initially clean Ir(100) after adsorption of 6.8 F atoms per nm², 1.18 nm² surface cell by r2SCAN+rVV10 (remark: from a provisional projection) → ⟨ICOHP⟩ of intact Ir–Ir back bonds, before modification, surface Ir sites taking up 1 added F -1.62 eV, mean ICOHP of the intact Ir–Ir back bonds after modification, for surface Ir bonded to 1 added F -1.53 eV